Within r2SCAN (on a learned potential's structure, mesh ang: 28, transmission mesh ang: 180), the Ru (10-13) grain boundary with C at interstitial site 1 is found to have a GB resistance-area product (RA) of 0.381 fΩ m².